{"formula": "TaIrAl", "sg": "P-62m", "case": "neutral Ta-on-Al antisite, 27-atom cell, from the pure elements", "xc": "PET-MAD-S 1.6 (machine-learned potential)", "defect formation energy [eV]": 1.3}
{"formula": "In4GaP2Sb3", "sg": "P1", "case": "neutral In vacancy (VIn) (site 2 of 4), pure-element reservoirs, 30-atom supercell", "xc": "PET-MAD-S 1.6 (machine-learned potential)", "defect formation energy [eV]": 3.3}
{"formula": "Al2O3", "sg": "Cm", "case": "neutral O vacancy (VO) (2-fold site), 30-atom cell, O-rich growth conditions", "xc": "r2SCAN meta-GGA", "defect formation energy [eV]": 6.0}
{"formula": "PdCl2", "case": "neutral Pd vacancy (VPd) in a sheet, 36-atom cell, Pd-rich growth conditions", "xc": "SevenNet-0 (machine-learned potential)", "defect formation energy [eV]": 0.6}
{"formula": "AlB2P3", "sg": "P3m1", "case": "neutral Al vacancy (VAl) (site 2 of 2), pure-element reservoirs, 36-atom supercell", "xc": "SCAN+rVV10", "remark": "doubtful: it includes the strain energy of another functional's geometry", "defect formation energy [eV]": 1.8}
{"formula": "SnGe3", "sg": "R-3m", "case": "neutral antisite Sn on the Ge sublattice (SnGe) (site 3 of 3), 32-atom cell, Ge-rich growth conditions", "xc": "PET-MAD-S 1.6 (machine-learned potential)", "defect formation energy [eV]": 0.2}
{"formula": "Ba2ScRuO6", "sg": "Fm-3m", "case": "neutral Ba self-interstitial (Ba_{i}), pure-element reservoirs, 30-atom supercell", "xc": "MACE-MPA-0 (machine-learned potential)", "remark": "not the ground state", "defect formation energy [eV]": 7.4}
{"formula": "HfZrV4", "sg": "F-43m", "case": "neutral V vacancy, 24-atom cell, from the pure elements", "xc": "r2SCAN+SOC", "remark": "doubtful: it includes the strain energy of another functional's geometry", "defect formation energy [eV]": 2.0}
{"formula": "Y2Pt5Cu5", "sg": "Pmmm", "case": "neutral Pt vacancy (VPt) (next to 4 Cu, 5 Pt and 3 Y), pure-element reservoirs, 24-atom supercell", "xc": "r2SCAN meta-GGA", "defect formation energy [eV]": 1.6}
{"formula": "Y2PtZn5", "sg": "P2_1/m", "case": "neutral antisite Pt on the Zn sublattice (PtZn) (9-fold site), pure-element reservoirs, 32-atom supercell", "xc": "PET-MAD-S 1.6 (machine-learned potential)", "defect formation energy [eV]": -1.1}
{"formula": "Hf4ZrSe8Te2", "case": "neutral antisite Zr on the Hf sublattice (ZrHf) (site 2 of 4) in a sheet, pure-element reservoirs, 30-atom supercell", "xc": "MS1", "remark": "doubtful: it includes the strain energy of another functional's geometry", "defect formation energy [eV]": -0.1}
{"formula": "HfZr2Ni4Bi4", "sg": "Fmm2", "case": "neutral Bi vacancy (VBi) (4-fold site), pure-element reservoirs, 33-atom supercell", "xc": "mBEEF", "remark": "doubtful: it includes the strain energy of another functional's geometry", "defect formation energy [eV]": 4.5}